Calculated properties

| Formula | Space group | Theory | Remark | Pugh's ratio B/G | Longitudinal elastic wave velocity (vl) [km s⁻¹] | Shear sound velocity [km s⁻¹] | Mean sound speed [km s⁻¹] | θ_Debye [K] | Amorphous limit of the lattice thermal conductivity [W m⁻¹ K⁻¹] |
|---|---|---|---|---|---|---|---|---|---|
| trigonal barium gallium niobium oxide (Ba3Ga2NbO9) | P-3m1, No. 164 | DFT-r2SCAN | metallic, and in good metals electrons carry most of the heat | 1.93 | 6.36 | 3.52 | 3.93 | 497 | 1.3 |
| tetragonal yttrium platinum gold germanide (Y2Pt3AuGe4) | P-4m2, No. 115 | DFT-r2SCAN | metallic, and in good metals electrons carry most of the heat | 4.59 | 4.00 | 1.64 | 1.86 | 208 | 0.57 |
| cubic Ta-Nb-Cr-Ru compound TaNbCrRu | F-43m, No. 216 | DFT-r2SCAN | metallic, and in good metals electrons carry most of the heat | 2.34 | 5.79 | 3.02 | 3.38 | 406 | 1.1 |
| hexagonal Sr-Cu-Zn compound SrCuZn | P-6m2, No. 187 | DFT-r2SCAN | metallic, and in good metals electrons carry most of the heat | 2.76 | 3.61 | 1.79 | 2.00 | 208 | 0.49 |
| Hf2PdPt3 | P4mm | DFT-r2SCAN | metallic, and in good metals electrons carry most of the heat | 3.78 | 3.97 | 1.76 | 1.98 | 229 | 0.63 |
| RhCuGa2 | I-4m2 | DFT-r2SCAN | metallic, and in good metals electrons carry most of the heat | 2.97 | 5.03 | 2.43 | 2.73 | 341 | 0.97 |
| rock-salt GdP | - | DFT-r2SCAN | metallic, and in good metals electrons carry most of the heat | 1.40 | 5.02 | 3.04 | 3.36 | 348 | 0.75 |
| tetragonal Sr-Fe-Al compound SrFe4Al8 | I4/mmm, No. 139 | DFT-r2SCAN | metallic, and in good metals electrons carry most of the heat | 1.26 | 6.72 | 4.18 | 4.60 | 552 | 1.4 |
| monoclinic niobium molybdenum selenide (Nb2MoSe6) | C2/m, No. 12 | r2SCAN+rVV10 | metallic, and in good metals electrons carry most of the heat | 1.81 | 3.38 | 1.90 | 2.12 | 225 | 0.51 |
| Zr2CuN | Cmcm | DFT-r2SCAN | metallic, and in good metals electrons carry most of the heat | 2.19 | 6.08 | 3.24 | 3.62 | 437 | 1.2 |
| tetragonal La-Cu-Ga-Al compound La2Cu4Ga3Al | P-4m2, No. 115 | DFT-r2SCAN | metallic, and in good metals electrons carry most of the heat | 2.33 | 4.58 | 2.39 | 2.68 | 302 | 0.75 |
| orthorhombic Tb-Ni-In compound Tb2Ni2In | Cmmm, No. 65 | DFT-r2SCAN | metallic, and in good metals electrons carry most of the heat | 2.22 | 3.88 | 2.06 | 2.30 | 251 | 0.60 |
| orthorhombic La-Co-Cu-Al compound LaCoCuAl5 | Imm2, No. 44 | DFT-r2SCAN | metallic, and in good metals electrons carry most of the heat | 1.53 | 6.18 | 3.65 | 4.04 | 466 | 1.1 |
| monoclinic PRuS | P21/c, No. 14 | DFT-r2SCAN | - | 1.43 | 7.69 | 4.63 | 5.12 | 617 | 1.5 |
| monoclinic Sc-Ru-Ga compound ScRuGa2 | P21/m, No. 11 | DFT-r2SCAN | metallic, and in good metals electrons carry most of the heat | 2.36 | 5.23 | 2.72 | 3.05 | 357 | 0.92 |
| tetragonal Ni-Ir compound Ni3Ir | I4/mmm, No. 139 | DFT-r2SCAN | metallic, and in good metals electrons carry most of the heat | 2.22 | 5.43 | 2.88 | 3.22 | 423 | 1.2 |
| PtAg2Zn5 | I4/mmm | DFT-r2SCAN | metallic, and in good metals electrons carry most of the heat | 3.58 | 4.06 | 1.83 | 2.06 | 251 | 0.71 |
| hexagonal strontium calcium copper germanide (SrCaCu4Ge2) | P-6m2, No. 187 | DFT-r2SCAN | metallic, and in good metals electrons carry most of the heat | 1.87 | 4.44 | 2.48 | 2.76 | 307 | 0.73 |
| rhombohedral Ca-Pd-In-Sn compound CaPd4InSn2 | R-3m, No. 166 | DFT-r2SCAN | metallic, and in good metals electrons carry most of the heat | 3.35 | 3.67 | 1.70 | 1.91 | 215 | 0.56 |
| orthorhombic chromium nickel boride (CrNiB3) | Cmcm, No. 63 | DFT-r2SCAN | metallic, and in good metals electrons carry most of the heat | 1.54 | 8.87 | 5.23 | 5.80 | 870 | 2.7 |
| Ho2ZnS4 | Pnma | DFT-r2SCAN | - | 2.34 | 4.67 | 2.43 | 2.72 | 283 | 0.64 |
| Sc2MgTiO | P4/mmm | DFT-r2SCAN | metallic, and in good metals electrons carry most of the heat | 1.53 | 7.15 | 4.22 | 4.68 | 543 | 1.3 |
| tetragonal Mg-Ag-Au compound Mg2AgAu2 | P4/mbm, No. 127 | DFT-r2SCAN | metallic, and in good metals electrons carry most of the heat | 3.49 | 3.39 | 1.54 | 1.74 | 196 | 0.52 |
| Ta6NbMo5 | Cmmm | DFT-r2SCAN | metallic, and in good metals electrons carry most of the heat | 3.67 | 4.78 | 2.14 | 2.41 | 280 | 0.77 |